{"formula": "a free-standing (001) film of 6 cation layers cut from tetragonal (P42/nmc) HfO2", "case": "indexed on a 3.6 × 3.6 × 5.2 Å cell, with 2 × (O added as a peroxide) on each face per 25 Å² cell", "xc": "r²SCAN+rVV10", "remark": "the same calculation in HSE06 missed its lab check; it may have no barrier to the lower form; only metastable; the k-mesh can miss a band edge", "ionization energy from the bulk VBM at the surface with the higher vacuum level [eV]": 9.41, "ionization energy from the bulk VBM at the surface with the lower vacuum level [eV]": 7.87}
{"formula": "the aqueous cleavage of the Si-O bond of SiH2(OH)-OSiH3 (a cluster model of hydrogen silsesquioxane) by acid hydrolysis with H3O⁺", "case": "3 further explicit waters, etchant at 1 mol/L, associative path", "xc": "r²SCAN-D4/SMD//B3LYP-D4", "remark": "this method missed its lab check; probably too high, as the hydronium must stay beside the bond", "reactant-complex free energy at 25 °C, referenced to the free reactants [kJ mol⁻¹]": 29.3, "relative Gibbs energy of the intermediate adduct (25 °C, separated reactants taken as zero) [kJ mol⁻¹]": 77.8, "product-complex free energy at 25 °C, referenced to the free reactants [kJ mol⁻¹]": 47.9}
{"formula": "cobalt", "sg": "Fm-3m, cubic", "case": "decohesion between adjacent (111) planes, interlayer spacing 2.00 Å at the cleavage plane", "xc": "RPBE on rescaled PBEsol geometries", "remark": "not checked against measurements", "relaxed work of separation W_sep in the 1×1 surface cell (both surfaces combined) [J m⁻²]": 3.70, "rigid decohesion energy (sum over both surfaces, no relaxation) [J m⁻²]": 3.80, "ideal cleavage strength (rigid separation, estimated at the opening where the PBEsol stress peaks) [GPa]": 28.6}
{"formula": "single Cu adatom on Mo(110) with Co in a quarter of its top layer", "xc": "PBEsol", "remark": "not checked against measurements; the added element's arrangement is assumed", "lowest hopping diffusion barrier [eV]": 0.567, "Ea (exchange mechanism, adatom with surface atom) [eV]": 1.173}
{"formula": "gaseous AlCl(NMe2)2", "xc": "PBE0-D3(BJ)", "R(Al-Cl), central atom-ligand [Å]": 2.104, "R(Al-N), central atom-ligand [Å]": 1.765, "intrinsic atomic orbital charge on the central Al [e]": 1.14, "QTAIM charge on the central Al [e]": 2.42}
{"formula": "conversion of adsorbed BH3 and adsorbed fluorine into adsorbed BH2 and adsorbed HF on Ru(0001)", "xc": "harmonic transition-state theory on r²SCAN+rVV10//rev-vdW-DF2", "remark": "the same calculation in rev-vdW-DF2 missed its lab check on barriers", "log10 of the forward rate constant in site⁻¹ s⁻¹ at 200 °C and unit coverages": 1.1, "log10 of the forward rate constant in site⁻¹ s⁻¹ at 300 °C and unit coverages": 3.2, "log10 of the forward rate constant in site⁻¹ s⁻¹ at 400 °C and unit coverages": 4.7, "log10 of the reverse rate constant in s⁻¹ at 300 °C, per site at unit coverages": 10.5}
{"formula": "AlH2(CH3)* → AlH(CH3)* + H* on Al/Ir-terminated IrAl(110)", "xc": "harmonic transition-state theory on optB88-vdW//rev-vdW-DF2", "remark": "the same calculation in rev-vdW-DF2 missed its lab check on barriers", "log10 of the reactive sticking probability at 300 °C": 0.0}
{"formula": "a stack of MoS2, WS2 and WS2 (bottom to top) in AbA CaC AbA stacking", "case": "sites lettered from the bottom, anions in capitals, strained to a common lattice", "xc": "rev-vdW-DF2", "remark": "not checked against measurements", "lattice parameter [Å]": 3.168, "interlayer binding energy per interface [meV/Å^2]": 22.47, "electrostatic potential difference (vacuum above minus vacuum below) [mV]": 37.5, "P_2D (out of plane, positive upward) [pC/m]": 0.332}
{"formula": "a-InGaZnO4 obtained at a quenching rate of 3 K ps⁻¹", "case": "12 O atoms (those within 4 Å of the defect) at an O vacancy holding one H (charge -1; as H on metal; the missing O was bonded to 1 Ga and 2 Zn; nearest metals Ga at 1.8 Å, Zn at 2.0 Å, Zn at 2.7 Å, Ga at 3.0 Å and Ga at 3.3 Å)", "xc": "r2SCAN", "remark": "not checked against measurements; a learned potential made the glass; metals trap two of the electrons, and in HSE06 such forms are almost never as stable as charge +1; includes a lasting rearrangement of the glass; without the cell's charged background, about 0.2 eV higher per unit of positive charge", "mean initial-state O 1s core-level shift (CLS) in binding energy vs. the same atoms without the defect [eV]": -0.16}
{"formula": "Ir(acac)3 on Ir(111) with 11.2 preadsorbed Al atoms per nm²", "case": "1.61 nm² cell, acac: acetylacetonate", "xc": "rev-vdW-DF2", "remark": "this method missed its lab check on clean surfaces; the search may have missed a lower arrangement of the layer", "ΔE_ads (negative for stable adsorption) [eV]": -0.60}
{"formula": "ReO3Me adsorbed on bare Cu(111)", "case": "molecular adsorbate, areal density 1.14 nm⁻²", "xc": "r²SCAN+rVV10", "remark": "this method missed its lab check", "binding energy to the surface (negative if bound) [eV]": -1.00}
{"formula": "clean Si(100)-p(2×2) buckled-dimer surface after addition of 1.7 F atoms per nm²", "case": "recoil ejection of SiF from the surface, T = 0 K, supercell area 1.18 nm², one trajectory following a 8.285 eV outward normal recoil of the whole SiF species, with its Si atom 1.51 Å deeper than the topmost atom and 3 Si–Si bonds to the surface", "xc": "r²SCAN molecular dynamics", "peak restoring force on the SiF group [eV/Å]": 4.43, "increase in SiF height at maximum force F_max [Å]": 1.02, "polar emission angle of SiF on clearing the surface [deg]": 16, "lateral kinetic energy of SiF as it clears the surface [eV]": 0.09, "kinetic energy of SiF in its center-of-mass frame as it clears the surface [eV]": 0.13, "slab KE as the SiF fragment clears the surface [eV]": 0.62}
{"formula": "the aqueous cleavage of the Hf-O bond of Hf(OH)3-OZr(OH)3 (a cluster model of doped or mixed HfO2) by H3PO4", "case": "3 further explicit waters, etchant at 1 mol/L, a path on which the metal first binds the new group", "xc": "LC-ωPBE-D3(BJ)/SMD//B3LYP-D4", "remark": "this method missed its lab check; the change with temperature is unreliable; rough, as its top isn't a saddle; B3LYP-D4 and ωB97M-V disagree, so the saddle may be misplaced; the metal has fewer neighbors than in many solids, so may react far more easily than its film; the metal may hold too few waters; ωB97M-V's barriers on metals are below measured ones; forms with a further bridge, which can be much lower, were left out", "log10 k (Eyring, per bond, k in s⁻¹, 80 °C, 1 M etchant)": -0.2, "log10 k (Eyring, per bond, k in s⁻¹, 160 °C, 1 M etchant)": 1.8}
{"formula": "SiICH3 on Si/Ti-terminated Ti5Si3(0001)", "xc": "rev-vdW-DF2", "remark": "this method missed its lab check; the program warned about an electronic state", "E_form using CH4, SiH4, HI and H2 gases as references [eV]": -2.48}
{"formula": "ionizing electron–C3F8 collision in the gas phase that yields the C2F5 cation, a neutral CF3 fragment and 2 free electrons", "case": "parent molecule: octafluoropropane", "xc": "PBE0-D3(BJ)//ωB97X-D3(BJ)", "0 K thermochemical limit for the reaction [eV]": 12.98}
{"formula": "hydroxylated monoclinic ZrO2(-111), with 4.5 bridging OH per nm², after replacing 0.8 OH per nm² by Cl", "case": "reaction OH(surface) + HCl(g) → Cl(surface) + H2O(g), 1.33 nm² cell", "xc": "HSE06//r²SCAN+rVV10", "remark": "not checked against measurements", "cumulative average reaction energy up to this coverage, starting from zero [eV]": -0.65}
{"formula": "alpha-Al2O3", "sg": "R-3c", "case": "C on O's site, charge +3, spin 1/2, about C1 symmetry, nucleus: O with 4 Al at 1.84 to 1.97 Å, 2.61 Å from the atom with the most spin", "xc": "r²SCAN on HSE06 geometries", "oxygen-17 quadrupole coupling constant (QCC) [MHz]": 2.12, "spin-up minus spin-down electron count in the atom's Voronoi cell [electrons]": 0.031}
{"formula": "amorphous indium-zinc oxide (1:3 In:Zn)", "case": "O atom (neighbours Zn at 1.89 Å (which has 3 O), In at 2.09 Å (4 O), In at 2.13 Å (6 O); 3.0 Å from the defect) at an O vacancy holding one H (charge -1; as H on metal; the missing O was bonded to 1 In and 3 Zn; nearest metals Zn at 2.0 Å, Zn at 2.1 Å, Zn at 2.4 Å, In at 2.5 Å and Zn at 3.1 Å)", "xc": "r2SCAN", "remark": "such values missed their lab check; a learned potential made the glass; it may ionize in a larger cell; metals trap two of the electrons, and in HSE06 such forms are almost never as stable as charge +1; includes a lasting rearrangement of the glass", "¹⁷O NMR quadrupolar coupling parameter C_Q [MHz]": 4.92, "EFG asymmetry parameter η": 0.74}
{"formula": "rutile TiO2", "sg": "P42/mnm", "case": "Cu on Ti's site, charge -2, spin 1/2, about C2h symmetry, nucleus: Cu with 6 O at 1.97 to 2.10 Å, part of the defect and with the most spin", "xc": "r²SCAN on HSE06 geometries", "remark": "transition-metal guests' couplings missed their lab check; much of the isotropic part may be the PAW potential's error; the orbital term is left out, and may be large", "copper-63 isotropic hyperfine parameter [MHz]": -184}
{"formula": "Ta(NMe2)5 adsorbed on β-Si3N4(0001) with 6.0 OH and 6.0 NH per nm²", "case": "coverage 0.67 per nm², reacted: TaC10H31N5 (with H from the surface, unbound)", "xc": "RPBE-D3//r²SCAN+rVV10", "remark": "not checked against measurements; the surface is metastable, as it has a lower form; other products may be lower", "E_ads for reactive adsorption from the gas phase (negative if exothermic) [eV]": -1.36}
{"formula": "dissociation of adsorbed CH3CO into adsorbed CH2CO and H on W(110)", "xc": "harmonic transition-state theory on r²SCAN+rVV10//rev-vdW-DF2", "remark": "the same calculation in rev-vdW-DF2 missed its lab check on barriers", "log10 kf(200 °C) in s⁻¹": 9.4, "log10 kf(300 °C) in s⁻¹": 9.9, "log10 kf(400 °C) in s⁻¹": 10.3, "log10 of the reverse rate constant in s⁻¹ at 300 °C, per site at unit coverages": 6.7}
{"formula": "BaAg2As2", "sg": "I4/mmm", "case": "r2SCAN structure", "xc": "HSE06 + Boltzmann transport with a constant relaxation time", "remark": "the same calculation in r2SCAN missed its lab check on Hall coefficients for a constant mean free path; the mean Hall coefficient's sign depends on the scattering that is assumed", "low-field ordinary Hall constant at 295 K for a field applied along the a direction (positive if hole-like) [×10⁻¹⁰ m³/C]": 30.0, "ordinary Hall coefficient R0 in the low-field limit (T = 295 K, H ∥ c, negative for electrons) [×10⁻¹⁰ m³/C]": 0.392, "ordinary Hall effect (OHE) coefficient averaged over orientations at 295 K (weak field, negative for electrons) [×10⁻¹⁰ m³/C]": 20.2}
{"formula": "gaseous Ru(MeCp)", "case": "name: (methylcyclopentadienyl)ruthenium", "xc": "ωB97M-V//ωB97X-D3(BJ)", "proportion of Ru 4d character in the vertically ionised molecular orbital [%]": 60, "proportion of C 2p character in the vertically ionised molecular orbital [%]": 35, "share of the vertical-ionization hole orbital not accounted for by the isolated atoms' occupied shells [%]": 5, "root-mean-square orbital radius r_rms of the electron removed by vertical ionization [Å]": 1.7}
{"formula": "gaseous MoCl(NH2)", "case": "name: amidochloromolybdenum", "xc": "ωB97M-V without VV10//ωB97X-D3(BJ)", "remark": "not checked against measurements", "rotationally averaged electronic polarisability in the static limit [Å³]": 10.7}